Within HSE06 hybrid DFT, Sr$_{\mathrm{La}}$-H$_{\mathrm{i}}$ in rhombohedral perovskite LaAlO$_{3}$ is found to have a total magnetization for charge state q = +1 of 1 μ_B, a total magnetization for charge state q = 0 of 0 μ_B and a total magnetization for charge state q = -2 of 0 μ_B.
Within r²SCAN+rVV10, the (001) C$_{4}$H$_{6}$O$_{7}$Sr surface [P2$_{1}$] (top layer H (out of HO), then half a layer of O, H, Sr, half a layer of O, O (out of HO) and O) is found to have a perpendicular relaxation of the outermost hydrogen atoms away from the slab's central plane of 0.03 Å.
MnSnBr4 [C2/m] was studied in r²SCAN+U+rVV10, where its computed monolayer band gap equals 2.83 eV and its computed SOC-included band gap E$_{g}$ of the monolayer equals 2.77 eV.
the (111) Cu$_{2}$CdSiSeS$_{3}$ surface [Cm] (top layer S, then Si and, on the other side, top layer Cu, then S) was studied in r2SCAN meta-GGA, where its mean specific surface energy equals 0.50 J m-2 and its average isotropic surface stress (positive = tensile) equals 0.2 N/m.
The (001) face of sillimanite (Al$_{2}$SiO$_{5}$) [Pnma] (top layer AlSiO$_{2}$, then 2 O) was studied in r2SCAN meta-GGA, where its surface energy per unit area equals 1.62 J m-2.
Within r²SCAN with HSE06 band edges, the point defect C$_{\mathrm{Si}}$ in beta-SiB$_{3}$ (site multiplicity 8, Wyckoff letter i, coordinates 0.23, 0.25, 0.56) is found to have an emission FWHM at 300 K for hole capture in charge state -1 of 0.37 eV.
Fe4Mn8Y(100) [#8] (terminated by Mn over Mn and 4 Fe) was studied in r2SCAN meta-GGA, where its work function φ equals 4.24 eV.
The (01-11) surface of alpha-quartz SiO2 [P3221] (ending in O over Si, from the bulk band edges) was studied in HSE06 hybrid DFT, where its ionisation energy equals 9.22 eV. Experiment gives SiO2 (amorphous) an ionisation energy of 9.4 eV.
Within r²SCAN with HSE06 band edges, Zr on Dy's site in Dy2ZnS4 [Pnma] (site 4a at 0 0 0) (remark: 4f levels left out) is found to have a charge-state transition level (0/+) referenced to the VBM of 2.40 eV, a charge-state transition level (0/+) under the CBM of 0.92 eV, a charge-state transition level (-/0) referenced to the VBM of 3.13 eV and a charge-state transition level (-/0) under the CBM of 0.19 eV.
The point defect Al$_{\mathrm{Ti}}$ in HfTi$_{3}$O$_{8}$ [P$\bar{1}$] (site multiplicity 2, Wyckoff letter i, coordinates 0.23, 0.79, 0.52) was studied in r²SCAN with HSE06 band edges (remark: further charges may be stable), where its charge-state transition level (-/+) referenced to the VBM equals 0.83 eV and its charge-state transition level (-/+) under the CBM equals 3.23 eV.
Within r²SCAN with HSE06 band edges, the point defect Zr$_{\mathrm{Sc}}$ in SrCuScSe$_{2}$S [Cmcm] (remark: further charges may be stable) is found to have a N$_{unpaired}$ (q = +1) of 0.00 and a N$_{unpaired}$ (q = 0) of 1.
Within r²SCAN with HSE06 band edges, the point defect Bi$_{\mathrm{O}}$ in Y$_{3}$BiO$_{3}$ [C2/m] (site multiplicity 4, Wyckoff letter i, coordinates 0.06, 0, 0.19) (remark: further charges may be stable) is found to have a charge-state transition level (-/0) referenced to the VBM of 0.01 eV and a charge-state transition level (-/0) under the CBM of 0.70 eV.